Calculated properties

We ran r2SCAN+rVV10 on SnZrCa₂N₄ (No. 166) and found that its crystallographic density Dx is 5.50 g/cm³, its decomposition energy ΔEd (compound minus competing phases) is 0 meV/atom and its cohesive energy Ec is 5.40 eV atom⁻¹.

When Sr3Ca3SnGeS8 (R3m) is calculated with r2SCAN+rVV10, the crystallographic density Dx is 3.47 g/cm³, the decomposition energy ΔEd (compound minus competing phases) is 31 meV/atom and the cohesive energy Ec is 4.74 eV atom⁻¹.

We ran r2SCAN meta-GGA on InBiO₃ (No. 161) and found that its crystallographic density Dx is 8.52 g/cm³ and its cohesive energy Ec is 4.18 eV atom⁻¹.

We ran r2SCAN meta-GGA on AgSr₃HBrF₃ (No. 59) and found that its crystallographic density Dx is 4.67 g/cm³, its decomposition energy ΔEd (compound minus competing phases) is 53 meV/atom and its density of states at the Fermi level is 0.05 per eV per atom.